When LaBi3O8 (space group Cm) (+4.5% biaxial strain in the (100) plane, other dimensions held) is calculated with HSE06@PBE, the theoretical minimum direct band gap is 1.987 eV.

When a nanosheet of HfSe$_{2}$ (hafnium diselenide) is calculated with r²SCAN, the E$_{vac}$ − E$_{VBM}$ is 5.94 eV.

We ran LDA on TaNi$_{3}$GeSi$_{3}$ (space group Pm) and found that its N(E) within ~0.2 eV of E$_{F}$ is 0.415 states/eV per atom.

We ran GGA-PBE on rorisite (CaFCl) (space group P4/nmm) and found that its theoretical minimum direct band gap is 5.687 eV.

We ran HSE06@PBE on MgCd2S3 (space group P3m1) and found that its theoretical minimum direct band gap is 2.412 eV.

When Li$_{2}$CuAlN$_{2}$ (space group Pmn2$_{1}$) is calculated with revPBE, the V/N is 9.9 Å^3/atom.

We ran GGA-PBE on Nb$_{4}$CN$_{3}$ (space group C2/m) (ordered variant in C2/m) and found that its N(E) within ~0.4 eV of E$_{F}$ is 0.332 states/eV per atom and its relative energy vs. Pmm2 ordering is -3.030 meV atom⁻¹.

We ran r²SCAN on a nanosheet of HfZrSe$_{3}$Te (under an in-plane biaxial strain of -0.5%) (remark: doubtful: the gap is so narrow that the bands may be crossed or inverted) and found that its theoretical minimum direct band gap is 0.093 eV.